First-principles data

## In₃Se₂S (C2/m, No. 12), neutral Se on the S site, pure-element reservoirs, 36-atom supercell
rVV10 results
defect formation enthalpy ΔHf: 0.29 eV